{"compound": "Al₃Ta(001) surface", "space_group": "I4/mmm, No. 139", "system": "D022 structure, 17.0 Å slab, relaxed in the 1×1 cell, cut between atomic planes 2.12 Å apart, with Al outermost on one side and Ta and Al on the other", "method": "DFT (r2SCAN)", "electron work function (on the side cut with Al outermost) [eV]": 4.27, "electron work function (on the side cut with Ta and Al outermost) [eV]": 4.54}